DFT results

Q: What does rev-vdW-DF2 give for PH on Co/Si-terminated CoSi2(110)?
A: The nearest surface Co distance from adsorbate P is 2.34 Å, the nearest surface Si distance from adsorbate P is 2.39 Å and the d(P–H) in the adsorbate is 1.44 Å.